Task: estimate the PBEsol result for Y2Ag2Cd3 [#12] (cell parameters taken from Y2Ag2Al3).
Answer: electronic density of states near the Fermi level (within about 0.2 eV) 0.694 states/eV per atom

Task: estimate the HSE06 result for Rb2LiAuH6 [#139] (uniaxial strain ∥ [100]: -1%) (remark: doubtful).
Answer: hole eff. mass (directional harmonic avg.) 0.860 mₑ

Q: What does vdW-DF2 give for CrMnAs [P4/nmm] (remark: doubtful)?
A: The net magnetization is 0.51 μ_B/atom.

Task: estimate the r2SCAN result for strontium subnitride [#166] (remark: doubtful: it includes the strain energy of another functional's geometry).
Answer: enthalpy of formation -0.69 eV/atom

Q: What does PET-OMat-S (machine-learned potential) give for TaAu2Cu [#123]?
A: The bulk modulus B0 is 154 GPa.

Task: estimate the r2SCAN result for Zr2PdMn3Al2 [P3m1] (-1.6% biaxial strain in the (10-10) plane) (remark: doubtful).
Answer: volume 17.0 Å3/atom

Task: estimate the PBEsol result for CoNi4 [#71].
Answer: volume 10.4 Å3/atom

Task: estimate the r2SCAN result for Ag7Ni2 [#139].
Answer: volume 15.7 Å3/atom

Q: What does r2SCAN give for Ag2In2S3Te [C2]?
A: The lowest q = 0 optical phonon frequency ν_opt (minus sign if imaginary) is 26.41 cm-1.

Task: estimate the PBEsol result for MnFe3Ni3 [#160] (remark: doubtful).
Answer: volume 10.4 Å3/atom

Task: estimate the PBEsol result for Ag2ZnSiO4 [#7] (biaxially strained by +1.5% in the (010) plane, cell otherwise fixed).
Answer: strain energy Es 4.489 meV atom⁻¹ and half-trace of the in-plane stress tensor (compression negative) 3.993 GPa

Q: What does LDA give for Sr4CoNi3Ga8 [#8]?
A: The electronic density of states near the Fermi level (within about 0.4 eV) is 0.570 states/eV per atom.

Q: What does HSE12s give for Mn3Co2IrSi6 [#12]?
A: The electronic density of states near the Fermi level (within about 0.4 eV) is 0.128 states/eV per atom.

Q: What does PBEsol give for ZrFeC2 [#129]?
A: The density is 7.108 g/cm³, the mean nearest-neighbour (NN) spacing is 1.780 angstrom, the unit-cell parameter a is 3.354 angstrom, the length of lattice vector c is 7.107 angstrom and the ⟨d⟩ from the Zr site to its 5 NNs is 2.340 angstrom.

Task: estimate the MS0 result for Mg2HgCdSe4 [#157] (remark: doubtful: it includes the strain energy of another functional's geometry).
Answer: enthalpy of formation -0.90 eV/atom

Q: What does SevenNet-0 (machine-learned potential) give for Ca2Cu3PdGe2P2 [C2] (+0.8% biaxial strain in the (001) plane)?
A: The volume is 17.2 Å3/atom.

Task: estimate the r²SCAN+rVV10 result for SnPt3S8 [C2/m] (+2.4% biaxial strain in the (100) plane).
Answer: hole eff. mass (directional harmonic avg.) 0.896 mₑ, strain energy Es 13.71 meV atom⁻¹ and half-trace of the in-plane stress tensor (compression negative) 4.567 GPa

Q: What does PBEsol give for body-centered cubic molybdenum (under biaxial strain of -0.75% in the (111) plane)?
A: The electronic density of states near the Fermi level (within about 0.2 eV) is 0.613 states/eV per atom, the Fermi velocity averaged over the Fermi surface is 8.091 10⁵ m/s, the strain energy Es is 2.709 meV atom⁻¹ and the half-trace of the in-plane stress tensor (compression negative) is -3.252 GPa.

Task: estimate the PBEsol result for CdSnBr6 [#143].
Answer: volume 30.4 Å3/atom

Q: What does HSE06 give for TaSn2PtS8 [P2/m]?
A: The computed Eg is 0.00 eV.

Task: estimate the PBEsol result for Ga4Al3PAs6 [#160].
Answer: volume 22.4 Å3/atom

Task: estimate the EAM (force field) result for Pt2Al [#62] (under biaxial strain of -1.2% in the (010) plane) (remark: doubtful: it relaxed to a cell whose proportions differ from the given one's by over 8%).
Answer: strain energy Es 2.931 meV atom⁻¹ and half-trace of the in-plane stress tensor (compression negative) -2.643 GPa

Q: What does r2SCAN give for TaW2SiGe [#26] (cell parameters taken from TaNb2SiGe)?
A: The mean nearest-neighbour (NN) spacing is 2.557 angstrom and the ⟨d⟩ from the W site to its 6 NNs is 2.663 angstrom.

Q: What does PBEsol give for BaPbHfNbO6 [#119] (remark: doubtful: the average over energy may be far from the value at the Fermi level itself, and can even change the other way)?
A: The electronic density of states near the Fermi level (within about 0.4 eV) is 0.307 states/eV per atom.